r²SCAN predicts that a dilute As solute in Zr3GaC2 (P63/mmc) (remark: it replaces Ga; with a chemical potential of -0.84 eV for the replaced atom) has a solution energy relative to the elemental solute of -2.29 eV.
r²SCAN predicts that a dilute Cu solute in ScPdGe (P-62m) (remark: it replaces Pd; with a chemical potential of -1.13 eV for the replaced atom) has a solution energy relative to the elemental solute of -0.26 eV.
r²SCAN predicts that a dilute P solute in Ni2Si (Pnma) (remark: it replaces Si; with a chemical potential of -1.27 eV for the replaced atom) has a solution energy relative to the elemental solute of -0.88 eV.
r²SCAN gives tin dissolved at low concentration in L12 Al3Ti (Pm-3m) (remark: it replaces Al; with a chemical potential of -0.22 eV for the replaced atom) a solution energy relative to the elemental solute of 1.12 eV.
r²SCAN gives a dilute Sr solute in dhcp La (P63/mmc) (remark: it replaces La) a solution energy relative to the elemental solute of 0.46 eV, a solution energy E_sol at solute saturation of 0.46 eV and a volume change ΔV of 13.6 Å³ per solute atom.
r²SCAN predicts that iridium dissolved at low concentration in MnP-type NiSi (Pnma) (remark: it replaces Ni; with a chemical potential of -0.85 eV for the replaced atom) has a solution energy relative to the elemental solute of -1.41 eV.
r²SCAN predicts that a dilute Ga solute in TaGe2 (P6222) (remark: it replaces Ge; with a chemical potential of 0.0 eV for the replaced atom) has a solution energy relative to the elemental solute of -0.29 eV.
r²SCAN gives a dilute Al solute in Nb4Ni2N (Fd-3m) (remark: it replaces Ni; with a chemical potential of -0.68 eV for the replaced atom) a solution energy relative to the elemental solute of -1.18 eV.